Simulation summary

[r2SCAN+D4] TiO2 (titanium(IV) oxide) (No. 59): mass per unit volume = 3.99 g/cc, energy above the lowest-energy combination of other phases = 66 meV/atom; vs measured: TiO2 (tetragonal 4/mmm): density 4250 kg/m³ (single crystal)
[PBEsol] LaNi (No. 63): maximum-to-minimum directional resistivity ratio = 2.36, phonon contribution to the resistivity at T = 300 K along the best-conducting axis = 25.58 uOhm cm, electrical resistivity of a square nanowire 8 nm wide at 300 K = 33.0 uOhm cm
[r2SCAN+rVV10] Na4CuAgAs2 (No. 51): net magnetization = 0.00 μ_B/atom
[r2SCAN+rVV10, for the best-conducting or the mean polarisation] ScNiGa5 (No. 123) (remark: above a zero of ε1 at 1.62 eV that is too damped to count): lowest plasmon energy for the electric field along the most conductive direction or averaged over directions = 14.97 eV
[HSE06] K2Be2TeS4 (No. 66): calculated smallest direct gap = 2.50 eV
[the Bethe-Salpeter equation (on r2SCAN's bands)] CsOCN (caesium cyanate) (No. 46), gap: HSE06: BSE-calculated electron–hole binding energy of the lowest-lying spin-singlet exciton = 1.814 eV, splitting between the lowest singlet and the first non-dark singlet = 48 meV, singlet–triplet energy gap ΔEST = 1048.5 meV
[r2SCAN, from the optical spectrum] Li2Pt2Sn (No. 156): plasma frequency ωp of the free electrons = 4.85 eV
[r²SCAN] Pb2UO5 (C2/c), temperature: 300: highest principal lattice thermal conductivity (LTC) at 300 K from an r2SCAN phonon BTE calculation = 2.04 W/mK, lattice thermal conductivity along the least conductive direction at 300 K (BTE, r2SCAN) = 1.08 W/mK, κL,max/κL,min at 300 K (r2SCAN, BTE) = 1.89, average LTC at 300 K excluding isotope scattering, from r2SCAN Boltzmann transport calculations = 1.47 W/mK, mean relative phonon linewidth at 300 K (r2SCAN) = 4.6 %, proportion of the phonon thermal conductivity due to interband tunnelling at 300 K in r2SCAN = 25 %
[r²SCAN] GeSiS4 (I-4): mean atomic volume = 23.3 A^3/atom
[r2SCAN+rVV10] GeTe (germanium(II) telluride) (No. 62): conduction-band density of states effective mass = 0.80 m0, lightest principal electron mass = 0.09 m0, maximum directional electron effective mass = 1.59 m0, energy of the next band above the CBM at the same k-point, relative to the CBM = 1.92 eV, hole DOS mass = 0.50 m0, mh* along the lightest direction = 0.16 m0; vs measured: GeTe (R3m): hole mass 0.3 m_e (2e+20 carriers per cm³, density-of-states)
[r²SCAN] BaPdGe (P213): r2SCAN resistivity of a square wire of width 8 nm at 300 K = 99.1 uOhm cm
[r²SCAN] SrC4O4 (strontium squarate) (No. 15): low-frequency dielectric constant = 6.6
[r²SCAN] LiAl2B4 (No. 71): mass per unit volume = 2.66 g/cc, E_coh = 4.97 eV/atom, D(EF) = 0.117 per eV per atom
[r²SCAN] LuAlF6 (No. 148): formation energy = -4.10 eV/atom
[r²SCAN] Ba2AgAuPb6 (No. 38): net magnetization = 0.00 μ_B/atom
[r2SCAN+rVV10] NaBeP (P63/mmc): calculated smallest direct gap = 2.31 eV
[DD-RSH-CAM with spin-orbit coupling] 1T-zirconium(IV) selenide (No. 164): calculated Eg^dir − Eg (DD-RSH-CAM) = 0.78 eV
[r²SCAN] ScMg2NbC (No. 156): net magnetization = 0.00 μ_B/atom
[r²SCAN] Ca3In (No. 221): formation energy = -0.28 eV/atom
[r2SCAN+D4] SbAsO4 (P21/m) (remark: without LO-TO splitting): highest Γ-point phonon frequency = 900 cm⁻¹
[phonons alone in r2SCAN, at 300 K] LiPtAl2 (No. 225): r2SCAN electron mean free path at 300 K = 18.8 nm
[r²SCAN] LiTaMoO6 (R3): high-frequency dielectric constant ε∞ (r2SCAN) = 5.30
[a constant relaxation time in r2SCAN] ZnGaBS4 (No. 82), temperature: 300, doping: 19: thermopower at n = 10¹⁹ cm⁻³ and T = 300 K within the constant scattering time approximation = -186 uV/K, thermopower at 300 K for 10¹⁹ cm⁻³ hole doping within the constant scattering time approximation = 479 uV/K
[r²SCAN] CaPd5 (P6/mmm): r2SCAN plasma frequency = 5.02 eV, r2SCAN resistivity of a square wire of width 8 nm at 300 K = 22.7 uOhm cm, phonon contribution to the resistivity at 77 K (Ziman formula, r2SCAN meta-GGA) = 4.10 uOhm cm, phonon-limited temperature coefficient of resistivity α (r2SCAN, 300 K) = 0.35 % per K, electron momentum relaxation time at 300 K (Drude model) = 9.5 fs, resistivity anisotropy ρ_max/ρ_min (r2SCAN) = 1.35
[r²SCAN] BeCN2 (I-4m2): formation energy = -0.54 eV/atom
[r²SCAN] MoSi (No. 198): mean atomic volume = 14.3 A^3/atom
[r²SCAN] GdNi4B4 (P42/n): shear modulus = 79 GPa, modulus of elasticity = 210 GPa
[HSE06] ScF3 (scandium(III) fluoride) (No. 191): calculated band gap Eg = 8.80 eV
[PBEsol, Reuss's bound at 300 K] NbOs3 (No. 194): Reuss-averaged bulk modulus at 300 K (PBEsol) = 340 GPa
[HSE06] CsBa2Ta3O10 (No. 123): calculated smallest direct gap = 3.81 eV
[r²SCAN] half-Heusler FeTiTe: formation energy = -0.41 eV/atom
[r²SCAN] YThSbP (R3m): formation energy = -1.50 eV/atom